Calculated properties

Q: What does DFT-r2SCAN give for Ca2Cu2Ge (C2/c, No. 15)?
A: The enthalpy of formation is -0.36 eV atom⁻¹.